First-principles data

Q: What does r2SCAN+rVV10 give for CsSm2CuSe4 (cesium samarium copper selenide) (Cmcm) (remark: without LO-TO splitting)?
A: The highest optical phonon frequency at Γ is 205 cm-1.

Q: What does r2SCAN and r2SCAN+rVV10 give for Ba2InSbS5 (Cmc21)?
A: The refractive index for polarisation parallel to the a-axis is 2.734, the index of refraction for b-polarized light is 2.439 and the n (E ∥ c) is 2.438.